DFT results

Formula	Space group	Functional	Bulk modulus K [GPa]
cubic ordered VCoSi0.75Ge0.25	P-43m	GGA-PBEsol	206